Computed values

[LDA] (100)-oriented RuTa5 surface (C2/m), 9.7 Å slab: density of electronic states g(E) within roughly 0.2 eV on either side of the Fermi level = 1.052 states/eV per atom
[r2SCAN] Hf3Co2Au3 (P-62m): density of electronic states g(E) within roughly 0.2 eV on either side of the Fermi level = 0.544 states/eV per atom